With hybrid DFT (HSE06), we obtain for W on In's site next to a vacancy of In in bixbyite In2O3 in Ia-3 (charge +1, spin 1/2, on the In site with 6 O at a mean 2.18 Å and the In site with 6 O at a mean 2.19 Å, about C1 symmetry, nucleus: In with 6 O at 2.15 to 2.20 Å, 4.51 Å from the atom with the most spin) (remark: this charge is never the stable one) a NQCC of ¹¹⁵In of 145 MHz, an asymmetry of the EFG tensor of 0.16, a ∫(ρ↑ − ρ↓) dV over the atom's Voronoi cell of 0.000 electrons, a s-projected spin magnetization within the atom's PAW sphere of -0.001 electrons and a d-orbital spin population in the atom's PAW sphere of 0.001 electrons.